First-principles data

When the elementary step MoO(OH)Cl$_2$* + H* → MoOCl$_2$* + H$_2$O* on β-Mo$_2$N(001) with mixed Mo/N termination is calculated with RPBE//rev-vdW-DF2 (remark: this method puts whole depositions too far uphill), the reaction energy relative to isolated adsorbed species, without coadsorbate interactions is 1.31 eV.
When the dissociation of an adsorbed C6 chain into CCCC* and C2* on the Si-terminated TaSi$_2$(10$\bar{1}$2) surface (chain-C6: a chain of bare carbon atoms) is calculated with rev-vdW-DF2 (remark: not checked against measurements), the reaction energy relative to isolated adsorbed species, without coadsorbate interactions is 0.09 eV.
We ran RPBE//rev-vdW-DF2 on the Langmuir–Hinshelwood step W(CH$_3$)* + H* → W* + CH$_4$* on Si-terminated tetragonal WSi$_2$(112) (remark: this method puts whole depositions too far uphill) and found that its reaction energy relative to isolated adsorbed species, without coadsorbate interactions is 0.85 eV.
When the reaction Hf(NMe2)4 → HfC8H24N4(H)* (in which the surface's O-H bond parts, with what it took from the surface in brackets; Hf(NMe2)4 = tetrakis(dimethylamido)hafnium) on amorphous Si$_2$N$_2$O surface terminated with 1.7 NH$_2$, 3.4 OH and 3.4 NH groups per nm² (1.18 nm² supercell) is calculated with rev-vdW-DF2//r2SCAN+rVV10 (remark: not checked against measurements; its edge-sharing tetrahedra may be unusually reactive; one patch of a glass that a learned potential made; the slab has a lower form), the ΔE$_r$ for forming the adsorbed products from the non-interacting reactants is -1.32 eV.
We ran r2SCAN+rVV10//rev-vdW-DF2 on the reaction CHNH2* → NH2* + CH* on Al/Rh-terminated RhAl(110) (remark: not checked against measurements) and found that its reaction energy relative to isolated adsorbed species, without coadsorbate interactions is -0.03 eV.
When CH$_2$N* → CH$_2$* + N* on Cu(111) is calculated with optB88-vdW//rev-vdW-DF2 (remark: not checked against measurements), the reaction energy relative to isolated adsorbed species, without coadsorbate interactions is 1.94 eV.
We ran HSE06-D3(BJ)//r2SCAN+rVV10 on the reaction O-[C5H13O2Si]* + MoO2Cl2 → O-MoOCl2(O[C5H13O2Si])* at a full inhibitor layer of trimethoxy(propyl)silane (bound by Si(nPr)(OMe)3 + H* → SiC5H13O2* + CH4O; 2.8 per nm²), less one molecule per cell, on non-crystalline SiO$_2$ with 4.1 surface OH groups per square nanometer (1.45 nm² supercell) (remark: not checked against measurements; one patch of a glass that a learned potential made; the slab has a lower form) and found that its ΔE$_r$ for forming the adsorbed products from the non-interacting reactants is -0.22 eV.
We ran rev-vdW-DF2 on the reaction TiCl4* + SiH3* → TiCl3* + SiH3Cl* on Si-terminated TiSi(210) (axes b < c < a) (remark: this method puts whole depositions too far uphill) and found that its reaction energy relative to isolated adsorbed species, without coadsorbate interactions is 0.07 eV.
When the reaction AlMe3 → C3H8Al* + H* (by C-H scission; AlMe3 = trimethylaluminium) at a full inhibitor layer of butanethiol (bound by BuSH → C4H9* + S* + ½ H2; 2.7 per nm²) on W(110) (clean surface) (1.48 nm² supercell) is calculated with rev-vdW-DF2//r2SCAN+rVV10 (remark: not checked against measurements; its electronic state is in doubt; the inhibitors move aside, over an unknown barrier), the ΔE$_r$ for forming the adsorbed products from the non-interacting reactants is -1.17 eV.
We ran RPBE//rev-vdW-DF2 on the reaction AlH2I* → AlHI* + H* on Al-terminated γ-TiAl(110) (remark: this method puts whole depositions too far uphill; a bond is so stretched that an adsorbate may be little more than its pieces) and found that its reaction energy relative to isolated adsorbed species, without coadsorbate interactions is -0.30 eV.
We ran rev-vdW-DF2 on the reaction Ta((CH3)3CN)(N(CH3)2)3(NH3)* → Ta((CH3)3CN)(N(CH3)2)3(NH2)* + H* on N-terminated ε-TaN(10-11) (remark: this method puts whole depositions too far uphill) and found that its reaction energy relative to isolated adsorbed species, without coadsorbate interactions is -1.74 eV.
We ran rev-vdW-DF2 on Mo(C$_2$H$_5$)F$_4$* → Mo(C$_2$H$_4$)F$_4$* + H* on Mo(110) (remark: this method puts whole depositions too far uphill) and found that its reaction energy relative to isolated adsorbed species, without coadsorbate interactions is -0.82 eV.
When the reaction RhO(hfac)* → Rh(hfac)* + O* on Rh(111) (hfac: hexafluoroacetylacetonate) is calculated with optB88-vdW//rev-vdW-DF2 (remark: this method puts whole depositions too far uphill), the reaction energy relative to isolated adsorbed species, without coadsorbate interactions is 0.19 eV.
When the reaction Si(CH3)(N(C(CH3)(NCH(CH3)2))(CH(CH3)2))* → iPr-amd* + SiCH3* on Co(0001) (iPr-amd: N,N'-diisopropylacetamidinate) is calculated with RPBE//rev-vdW-DF2 (remark: not checked against measurements), the reaction energy relative to isolated adsorbed species, without coadsorbate interactions is -0.26 eV.
We ran optB88-vdW//rev-vdW-DF2 on the surface reaction TiCl4* + AlCl2* ⟶ AlCl3* + TiCl3* on the Al-terminated Al3Ti(110) slab (remark: this method puts whole depositions too far uphill) and found that its reaction energy relative to isolated adsorbed species, without coadsorbate interactions is 0.18 eV.
We ran r2SCAN+rVV10 on the reaction BCl* → B* + Cl* (decomposition of an adsorbed fragment; the group's Cl moves to a surface Si atom that is bonded to its site) bridging neighbouring atoms of two dimers in one row (Si and Si) on (001)-(2×1) surface of Si, clean away from the reaction site (2.36 nm² surface cell) (remark: not checked against measurements; a state with two lone dangling bonds may have a lower, spin-polarized form; the surface rearranged as it relaxed) and found that its energy of the products relative to the reactants is 0.17 eV.